DFT results

GeSb2Te4 [R3m], sheet, 1 layer by rev-vdW-DF2 -> cleaving energy 0.35 J m-2
Ga2TeSe [P63mc], sheet, 3 layers by PET-MAD-S 1.6+D3(BJ) (machine-learned potential) -> cleaving energy 0.30 J m-2